Calculations on a surface Zr atom (bonded to 6 O, and to S of the adsorbate; 1.6 Å below the adsorbate-free surface's top heavy atom) beside intact adsorbed HexSH on hydroxylated (-111) surface of monoclinic ZrO2 with 4.5 bridging OH groups per nm² (adsorption density 0.75 nm⁻²) with r2SCAN ΔSCF on r2SCAN+rVV10 geometries (remark: its lab check passed, but had no case like this; its calibration, in a metal, may not carry over; at best metastable, as a reacted form is lower; less sure for a transition metal in a compound) yield a Zr 3d5/2 core ionization energy (relative to the vacuum level of the surface with no adsorbate, calibrated using one experimental peak) of 185.82 eV.